Rh5MoTi6 in Cmmm was studied in r²SCAN, where its magnetic moment equals 0.0 μB/atom.

Within r²SCAN+rVV10, RbYCdS3 in Cmcm is found to have a magnetic moment of 0.0 μB/atom.

ZnCuKTe2 in I-4m2 was studied in r²SCAN, where its magnetic moment equals 0.0 μB/atom.

CuSrSb2 in Pnma was studied in r²SCAN, where its magnetic moment equals 0.0 μB/atom.

Within r²SCAN+rVV10, BiVO4 (bismuth vanadate) in Pbcn is found to have a magnetic moment of 0.0 μB/atom.

Within r²SCAN, Rb3TlO3 in P21/c is found to have a magnetic moment of 0.0 μB/atom.

Within r²SCAN+rVV10, Sc2ZnO4 spinel is found to have a magnetic moment of 0.0 μB/atom.

Within r²SCAN, OsNiO4 in Cmmm is found to have a magnetic moment of 0.2 μB/atom.

Within r²SCAN+rVV10, InCu2Hf2 in P42/mnm (remark: the magnetic order is undecided) is found to have a magnetic moment of 0.1 μB/atom.

Within r²SCAN+rVV10, La2MgAl3 in R-3m is found to have a magnetic moment of 0.0 μB/atom.

Within HSE06+D3, Bi2Se3 (bismuth selenide) in R-3m is found to have a magnetic moment of 0.0 μB/atom.

Ag24SbP7Se32 in Cm was studied in HSEsol, where its magnetic moment equals 0.0 μB/atom.

Within r²SCAN+rVV10, PtCa3Sb2 in Pnma is found to have a magnetic moment of 0.0 μB/atom.

Xe8F56PI7 in I4 was studied in r²SCAN+rVV10, where its magnetic moment equals 0.0 μB/atom.

TiScGe in I4/mmm was studied in r²SCAN, where its magnetic moment equals 0.5 μB/atom.

Within r²SCAN, Hf5FeSb2 in I4/mcm is found to have a magnetic moment of 0.3 μB/atom.